DFT results

MACE-MPA-0+D3(BJ) (machine-learned potential) run on RbLiMgS2 in I-4m2 (remark: without LO-TO splitting) finished: highest optical phonon frequency at Γ = 390 cm⁻¹
PBEsol run on Ti2MoRu9 in P-3m1, No. 164 (remark: without LO-TO splitting) finished: highest optical phonon frequency at Γ = 232 cm⁻¹